Calculated properties

GdZrSb (I4/mmm) by r2SCAN+rVV10 -> magnetic moment 2.61 μ_B/atom